{"formula": "manganomanganic oxide", "sg": "#141", "case": "wavelength: 671", "xc": "hybrid DFT (HSE06)", "671 nm refractive index calculated with the HSE06 hybrid functional": 2.16, "Δn at 671 nm (HSE06 bands)": 0.306}